| formula | space group | case | method | result |
|---|---|---|---|---|
| Ge3S2Te4 | P3m1 | under an applied pressure of 1 GPa | r2SCAN+rVV10 | electronic density of states near the Fermi level (within about 0.2 eV) 0.604 states/eV per atom |
| CdMn2O4 | Imma | - | HSE03 | calculated band gap 1.39 eV |
| TiTa2Cu | P4mm | - | r²SCAN | mass per unit volume 12.10 g/cm3; average nearest-neighbor distance ⟨dNN⟩ 2.753 Å; lattice parameter a 3.267 Å; cell length c 6.086 Å; mean distance d_avg of the 14 nearest atoms from the Ta site 2.956 Å |
| SrIrIn | Pnma | - | GGA-PBEsol | bulk elastic modulus 81 GPa |
| V5Mo | P-3m1 | - | MACE-MPA-0 (machine-learned potential) | bulk elastic modulus 199 GPa |
| MoWPt4Si6 | Pm | -1% biaxial strain in the (001) plane | rSCAN | electronic density of states near the Fermi level (within about 0.4 eV) 0.203 states/eV per atom |
| Y2Cu2Ga | Cmmm | - | WC | calculated band gap 0.00 eV |
| Nb17O47 | P2/m | - | GGA-PBEsol | mean first-shell distance at the Nb site 1.982 Å |